## α-cristobalite SiO₂(101) with a single-silanol density of 4.9 × 10^14 cm⁻², etch step (*O)3Si(OH) + HF(g) + NH3(g) → (*O)3SiF + H2O(g) + NH3(g) (HF replacing OH, with NH3 as the proton's relay), surface unit cell of 1.63 nm²
transition-state theory on ωB97M-V//r2SCAN+rVV10 results
remark: r2SCAN+rVV10 missed its lab check on barriers; a higher saddle may lie on the way; other bonds change too; the products lie above the transition state; the saddle covers only a later part of the step
log10 k (k in s⁻¹) at 25 °C, starting from the adsorbed state: -2.8
log10 k (k in s⁻¹) at 250 °C, starting from the adsorbed state: 4.4
log10 k (k in s⁻¹) at 600 °C, starting from the adsorbed state: 8.3